Q: What does r2SCAN+rVV10 give for Hg(HF)2(OH)F (P21/m)?
A: The formation energy per atom is -1.43 eV per atom.

Task: estimate the r²SCAN result for the (112) surface of Al3 Co1 Ga2 Zr1 (Cmmm) (ISPIN = 1).
Answer: surface energy σ 1.49 J m-2